Calculated properties

1. ordered PbS₀.₅Se₀.₅ in P4/nmm, -2.4% uniaxial deformation along [001], cell otherwise fixed: DFT (r2SCAN) average nearest-neighbor distance 2.936 Å, minimum distance from Pb to its nearest neighbors 2.898 Å, maximum first-shell bond length around lead 3.041 Å